Calculated properties

a-InGaZnO$_4$ at a low density of 5.53 g/cm³, Zn atom (with a share of the trapped electrons; neighbours O at 2.01, 2.05 and 2.14 Å; nearest metal Ga at 2.42 Å; 3.24 Å from the defect) at interstitial H (charge -1; as a hydroxyl; nearest metals Zn at 2.4 Å, Zn at 2.6 Å, In at 2.8 Å, Zn at 3.2 Å and In at 3.3 Å) / r²SCAN (remark: not checked against measurements; a learned potential made the glass; metals trap two of the electrons, and in HSE06 such forms are almost never as stable as charge +1; without the cell's charged background, about 0.2 eV higher per unit of positive charge; with the core hole its sign may differ) / initial-state Zn 1s binding-energy shift (relative to its element's mean in the defect-free film) 0.72 eV / initial-state Zn 1s binding-energy shift (relative to the same atom without the defect) 0.65 eV